DFT results

r²SCAN+rVV10 predicts that Mn2TeO6 in P42/mnm has a volume of 10.7 Å³/atom.
GGA-PBE gives Ca2Hf5O12 in P1 a volume of 12.8 Å³/atom.